Simulation summary

Task: estimate the PET-OMAD-S (machine-learned potential) result for the (100) HfRuPdGa surface (I-4m2) (8.4 Å thick film).
Answer: surface energy 1.8 J/m2

Task: estimate the LDA result for the (110) Nb4N5 surface (I4/m) (14.5 Å thick film) (remark: doubtful: it includes the strain energy of another functional's geometry).
Answer: surface energy 2.7 J/m2